Computed values

Ti substituted for one N atom 4.3 Å below the TiN(100) surface, Ti shifts off the site during geometry optimization; rev-vdW-DF2 (remark: run without spin, though it may be magnetic); perpendicular height of titanium measured from the outermost atoms of the clean surface -4.74 Å; shift of Ti from its lattice site 1.05 Å; Ti–N nearest-neighbour distance 2.11 Å; distance between Ti and its nearest Ti neighbour 2.14 Å; QTAIM charge of Ti 0.37 e; largest shift in a host atom's position 0.49 Å